Simulation summary

crystal & space group & case & method & remark & result \\
\hline
Ba2Sr4N3H3 & C2/m & +1.5% biaxial strain in the (010) plane & DFT (PBEsol) & - & total energy per atom referenced to zero strain 2.173 meV/atom; average in-plane stress (σxx + σyy)/2 (tensile > 0) 1.147 GPa \\
ordered Ge0.125Si0.875 & #166 & +2.4% biaxial strain in the (0001) plane, other dimensions held & SevenNet-l3i5 (machine-learned potential) & - & total energy per atom referenced to zero strain 11.38 meV/atom; average in-plane stress (σxx + σyy)/2 (tensile > 0) 3.087 GPa \\
2H-CuAlO2 & P63/mmc & +6.75% shear strain between [1-100] and [0001] & DFT (PBEsol) & - & total energy per atom referenced to zero strain 5.407 meV/atom; shearing stress 2.595 GPa \\
AlTi4N3 MAX phase & - & +3% biaxial strain in the (10-10) plane, other dimensions held & DFT (PBEsol) & - & total energy per atom referenced to zero strain 28.66 meV/atom; average in-plane stress (σxx + σyy)/2 (tensile > 0) 13.10 GPa \\
YLu2TaO7 & Cmcm & +1.5% biaxial strain in the (001) plane & SevenNet-0 (machine-learned potential) & - & total energy per atom referenced to zero strain 5.026 meV/atom; average in-plane stress (σxx + σyy)/2 (tensile > 0) 4.080 GPa \\
Mg6Si2NF & Fm-3m & +0.8% biaxial strain in the (111) plane & B3LYP & - & total energy per atom referenced to zero strain 0.850 meV/atom; average in-plane stress (σxx + σyy)/2 (tensile > 0) 1.154 GPa \\
half-Heusler YNiBi & F-43m & +2% biaxial strain in the (001) plane & DFT (PBEsol) & - & total energy per atom referenced to zero strain 10.42 meV/atom; average in-plane stress (σxx + σyy)/2 (tensile > 0) 3.768 GPa \\
Ga4SiC4 & P63mc & -0.75% biaxial strain in the (0001) plane & DFT (PBEsol) & doubtful: two programs disagree under PBEsol & total energy per atom referenced to zero strain 1.941 meV/atom \\